DFT results

Q: What does r2SCAN+rVV10 give for C4H6O4 in P21/c, #14?
A: The average on-site harmonic force constant for carbon is 867 N/m, the average on-site harmonic force constant for hydrogen is 220 N/m and the average on-site harmonic force constant for oxygen is 502 N/m.

Task: estimate the r2SCAN+U result for V3MoO6 in R3, #146.
Answer: average on-site harmonic force constant for vanadium 273 N/m, average on-site harmonic force constant for molybdenum 348 N/m and average on-site harmonic force constant for oxygen 199 N/m

Q: What does r2SCAN+U+rVV10 give for FeSb2F8 in P-1, #2?
A: The average on-site harmonic force constant for iron is 177 N/m, the average on-site harmonic force constant for antimony is 300 N/m and the average on-site harmonic force constant for fluorine is 104 N/m.

Task: estimate the r²SCAN result for BaCrTeO6 in C2, #5.
Answer: average on-site harmonic force constant for barium 83 N/m, average on-site harmonic force constant for chromium 432 N/m, average on-site harmonic force constant for tellurium 707 N/m and average on-site harmonic force constant for oxygen 227 N/m

Q: What does r2SCAN+rVV10 give for thallium(III) iodate in R-3, #148?
A: The average on-site harmonic force constant for thallium is 208 N/m, the average on-site harmonic force constant for iodine is 574 N/m and the average on-site harmonic force constant for oxygen is 209 N/m.

Task: estimate the r2SCAN+rVV10 result for C4H10N2O10Zn in C2/c, #15.
Answer: average on-site harmonic force constant for nitrogen 936 N/m, average on-site harmonic force constant for hydrogen 240 N/m, average on-site harmonic force constant for zinc 147 N/m, average on-site harmonic force constant for carbon 812 N/m and average on-site harmonic force constant for oxygen 434 N/m

Q: What does r²SCAN give for titanium aluminum carbide 312 in P63/mmc, #194?
A: The average on-site harmonic force constant for titanium is 276 N/m, the average on-site harmonic force constant for aluminum is 85 N/m and the average on-site harmonic force constant for carbon is 266 N/m.

Q: What does r²SCAN give for Si3As4 in P-43m?
A: The average on-site harmonic force constant for silicon is 190 N/m and the average on-site harmonic force constant for arsenic is 157 N/m.